Calculated properties

compound	space group	theory	result
SrMgAg4Sn2	R-3m	r2SCAN	⟨q_Bader⟩(Sr) 1.40 e; ⟨q_Bader⟩(Mg) 1.57 e; ⟨q_Bader⟩(Ag) -0.64 e; ⟨q_Bader⟩(Sn) -0.20 e
Cu6Zn5Si	Cmmm	r2SCAN	⟨q_Bader⟩(Cu) -0.16 e; ⟨q_Bader⟩(Zn) 0.20 e; ⟨q_Bader⟩(Si) -0.04 e